compound	space group	method	theoretical smallest direct gap [eV]
yttrium scandium aluminum nitride (YSc2AlN4)	P1, No. 1	PBE0	2.257
KLaSn2O6	P4/mmm	HSE06	3.264